Computed values

r2SCAN+rVV10 run on ordered Hg0.75Cd0.25S (space group I-42m) finished: 11 component of the elastic stiffness tensor in Voigt notation = 71.6 GPa, 12 component of the elastic stiffness tensor in Voigt notation = 57.3 GPa, 13 component of the elastic stiffness tensor in Voigt notation = 57.3 GPa, 33 component of the elastic stiffness tensor in Voigt notation = 71.6 GPa, 44 component of the elastic stiffness tensor in Voigt notation = 21.2 GPa, 66 component of the elastic stiffness tensor in Voigt notation = 21.4 GPa
r2SCAN+rVV10 run on SbAsS3 (space group Pnma) (remark: elastically unstable) finished: 11 component of the elastic stiffness tensor in Voigt notation = 37.7 GPa, 12 component of the elastic stiffness tensor in Voigt notation = 23.6 GPa, 13 component of the elastic stiffness tensor in Voigt notation = 16.4 GPa, 22 component of the elastic stiffness tensor in Voigt notation = 101 GPa, 23 component of the elastic stiffness tensor in Voigt notation = 14.3 GPa, 33 component of the elastic stiffness tensor in Voigt notation = 26.0 GPa
r2SCAN run on Ru(TeO3)2 (space group P21/c) finished: 46 component of the elastic stiffness tensor in Voigt notation = 7.4 GPa
r2SCAN run on Cu2HgSiTeS3 (space group Cm) finished: 44 component of the elastic stiffness tensor in Voigt notation = 35.7 GPa, 55 component of the elastic stiffness tensor in Voigt notation = 35.7 GPa, 66 component of the elastic stiffness tensor in Voigt notation = 18.0 GPa, 15 component of the elastic stiffness tensor in Voigt notation = -1.1 GPa, 25 component of the elastic stiffness tensor in Voigt notation = -2.1 GPa, 35 component of the elastic stiffness tensor in Voigt notation = 0.5 GPa
r2SCAN+U run on Ag2FeGaO4 (space group P-3m1) finished: 11 component of the elastic stiffness tensor in Voigt notation = 238 GPa, 12 component of the elastic stiffness tensor in Voigt notation = 88.7 GPa, 13 component of the elastic stiffness tensor in Voigt notation = 86.5 GPa, 33 component of the elastic stiffness tensor in Voigt notation = 428 GPa, 44 component of the elastic stiffness tensor in Voigt notation = 12.4 GPa, 14 component of the elastic stiffness tensor in Voigt notation = -1.2 GPa
r2SCAN+rVV10 run on La8P3Se4S (space group R-3m) finished: 11 component of the elastic stiffness tensor in Voigt notation = 132 GPa, 12 component of the elastic stiffness tensor in Voigt notation = 40.5 GPa, 13 component of the elastic stiffness tensor in Voigt notation = 59.3 GPa, 33 component of the elastic stiffness tensor in Voigt notation = 113 GPa, 44 component of the elastic stiffness tensor in Voigt notation = 63.2 GPa, 14 component of the elastic stiffness tensor in Voigt notation = -25.7 GPa
r2SCAN+rVV10 run on Sm(NO3)3·6H2O (space group P-1) finished: 11 component of the elastic stiffness tensor in Voigt notation = 29.9 GPa, 12 component of the elastic stiffness tensor in Voigt notation = 19.5 GPa, 13 component of the elastic stiffness tensor in Voigt notation = 15.2 GPa, 22 component of the elastic stiffness tensor in Voigt notation = 33.2 GPa, 23 component of the elastic stiffness tensor in Voigt notation = 22.2 GPa, 33 component of the elastic stiffness tensor in Voigt notation = 39.0 GPa
r2SCAN+rVV10 run on NiV2S6 (space group C2/m) finished: 11 component of the elastic stiffness tensor in Voigt notation = 46.4 GPa, 12 component of the elastic stiffness tensor in Voigt notation = 12.0 GPa, 13 component of the elastic stiffness tensor in Voigt notation = 20.3 GPa, 22 component of the elastic stiffness tensor in Voigt notation = 178 GPa, 23 component of the elastic stiffness tensor in Voigt notation = 33.2 GPa, 33 component of the elastic stiffness tensor in Voigt notation = 178 GPa
r2SCAN run on Ta3Nb4Pd (space group Pmmm) finished: 11 component of the elastic stiffness tensor in Voigt notation = 268 GPa, 12 component of the elastic stiffness tensor in Voigt notation = 151 GPa, 13 component of the elastic stiffness tensor in Voigt notation = 163 GPa, 22 component of the elastic stiffness tensor in Voigt notation = 257 GPa, 23 component of the elastic stiffness tensor in Voigt notation = 152 GPa, 33 component of the elastic stiffness tensor in Voigt notation = 281 GPa
r2SCAN run on Ag6AuZn5 (space group Immm) finished: 44 component of the elastic stiffness tensor in Voigt notation = 60.9 GPa, 55 component of the elastic stiffness tensor in Voigt notation = 25.7 GPa, 66 component of the elastic stiffness tensor in Voigt notation = 56.6 GPa
r2SCAN run on CaIn2Sn (space group P4/mmm) finished: 11 component of the elastic stiffness tensor in Voigt notation = 66.2 GPa, 12 component of the elastic stiffness tensor in Voigt notation = 36.7 GPa, 13 component of the elastic stiffness tensor in Voigt notation = 33.9 GPa, 33 component of the elastic stiffness tensor in Voigt notation = 64.3 GPa, 44 component of the elastic stiffness tensor in Voigt notation = 16.4 GPa, 66 component of the elastic stiffness tensor in Voigt notation = 23.0 GPa
r2SCAN run on Mo2NiPt (space group Pmmn) finished: 11 component of the elastic stiffness tensor in Voigt notation = 502 GPa, 12 component of the elastic stiffness tensor in Voigt notation = 157 GPa, 13 component of the elastic stiffness tensor in Voigt notation = 191 GPa, 22 component of the elastic stiffness tensor in Voigt notation = 472 GPa, 23 component of the elastic stiffness tensor in Voigt notation = 192 GPa, 33 component of the elastic stiffness tensor in Voigt notation = 438 GPa
r2SCAN run on Ca3ZnAl4O10 (space group Pca21) finished: 11 component of the elastic stiffness tensor in Voigt notation = 213 GPa, 12 component of the elastic stiffness tensor in Voigt notation = 56.8 GPa, 13 component of the elastic stiffness tensor in Voigt notation = 65.9 GPa, 22 component of the elastic stiffness tensor in Voigt notation = 188 GPa, 23 component of the elastic stiffness tensor in Voigt notation = 61.7 GPa, 33 component of the elastic stiffness tensor in Voigt notation = 174 GPa
r2SCAN run on Sc3Pd2Si4 (space group C2/m) finished: 44 component of the elastic stiffness tensor in Voigt notation = 67.1 GPa, 55 component of the elastic stiffness tensor in Voigt notation = 58.0 GPa, 66 component of the elastic stiffness tensor in Voigt notation = 90.2 GPa, 15 component of the elastic stiffness tensor in Voigt notation = -22.1 GPa, 25 component of the elastic stiffness tensor in Voigt notation = 4.2 GPa, 35 component of the elastic stiffness tensor in Voigt notation = -23.4 GPa
r2SCAN+rVV10 run on C3H9N3O3 (space group P-1) finished: 45 component of the elastic stiffness tensor in Voigt notation = 1.1 GPa, 46 component of the elastic stiffness tensor in Voigt notation = -0.1 GPa, 56 component of the elastic stiffness tensor in Voigt notation = 0.0 GPa
r2SCAN run on CaGa2As2O7 (space group R32) finished: 11 component of the elastic stiffness tensor in Voigt notation = 141 GPa, 12 component of the elastic stiffness tensor in Voigt notation = 76.6 GPa, 13 component of the elastic stiffness tensor in Voigt notation = 30.9 GPa, 33 component of the elastic stiffness tensor in Voigt notation = 101 GPa, 44 component of the elastic stiffness tensor in Voigt notation = 13.9 GPa, 14 component of the elastic stiffness tensor in Voigt notation = 5.9 GPa
r2SCAN run on Ba2Pd(PO4)2 (space group C2/m) finished: 46 component of the elastic stiffness tensor in Voigt notation = 9.6 GPa
r2SCAN+rVV10 run on Ba3SrIr (space group Cc) finished: 11 component of the elastic stiffness tensor in Voigt notation = 24.2 GPa, 12 component of the elastic stiffness tensor in Voigt notation = 4.2 GPa, 13 component of the elastic stiffness tensor in Voigt notation = 7.9 GPa, 22 component of the elastic stiffness tensor in Voigt notation = 22.4 GPa, 23 component of the elastic stiffness tensor in Voigt notation = 8.0 GPa, 33 component of the elastic stiffness tensor in Voigt notation = 17.3 GPa
r2SCAN+rVV10 run on Sr2CuAgSb2 (space group P-6m2) finished: 11 component of the elastic stiffness tensor in Voigt notation = 127 GPa, 12 component of the elastic stiffness tensor in Voigt notation = 42.4 GPa, 13 component of the elastic stiffness tensor in Voigt notation = 24.5 GPa, 33 component of the elastic stiffness tensor in Voigt notation = 64.7 GPa, 44 component of the elastic stiffness tensor in Voigt notation = 30.9 GPa
r2SCAN+rVV10 run on C16H14IN3O2 (space group P1) finished: 44 component of the elastic stiffness tensor in Voigt notation = 5.9 GPa, 55 component of the elastic stiffness tensor in Voigt notation = 3.8 GPa, 66 component of the elastic stiffness tensor in Voigt notation = 4.9 GPa, 14 component of the elastic stiffness tensor in Voigt notation = -1.1 GPa, 15 component of the elastic stiffness tensor in Voigt notation = -0.3 GPa, 16 component of the elastic stiffness tensor in Voigt notation = -0.1 GPa
r2SCAN run on Li3CeBi2 (space group P-3m1) finished: 11 component of the elastic stiffness tensor in Voigt notation = 84.5 GPa, 12 component of the elastic stiffness tensor in Voigt notation = 15.0 GPa, 13 component of the elastic stiffness tensor in Voigt notation = 18.3 GPa, 33 component of the elastic stiffness tensor in Voigt notation = 78.2 GPa, 44 component of the elastic stiffness tensor in Voigt notation = 29.5 GPa, 14 component of the elastic stiffness tensor in Voigt notation = -15.0 GPa
r2SCAN run on CuPd2S4 (space group Fd-3m) finished: 11 component of the elastic stiffness tensor in Voigt notation = 135 GPa, 12 component of the elastic stiffness tensor in Voigt notation = 88.9 GPa, 44 component of the elastic stiffness tensor in Voigt notation = 37.6 GPa
r2SCAN run on Sc4Rh3Pt (space group R-3m) (remark: elastically unstable) finished: 11 component of the elastic stiffness tensor in Voigt notation = 204 GPa, 12 component of the elastic stiffness tensor in Voigt notation = 136 GPa, 13 component of the elastic stiffness tensor in Voigt notation = 112 GPa, 33 component of the elastic stiffness tensor in Voigt notation = 229 GPa, 44 component of the elastic stiffness tensor in Voigt notation = 17.7 GPa, 14 component of the elastic stiffness tensor in Voigt notation = -29.5 GPa
r2SCAN run on CaCoGe2 (space group Cmcm) finished: 44 component of the elastic stiffness tensor in Voigt notation = 44.9 GPa, 55 component of the elastic stiffness tensor in Voigt notation = 23.7 GPa, 66 component of the elastic stiffness tensor in Voigt notation = 19.1 GPa